{"compound": "W2SeTe3", "space_group": "P-6m2", "system": "P3m1 ordering, 0% unlike pairs", "method": "LDA", "remark": "doubtful: it includes the strain energy of another functional's geometry", "energy relative to the P3m1 order with 7% unlike pairs [meV/atom]": 1.828}